[rev-vdW-DF2] CH3CC(ads) on Ru(10-11) (remark: this method missed its lab check): E_f (vs. CH4(g), H2(g)) = 1.81 eV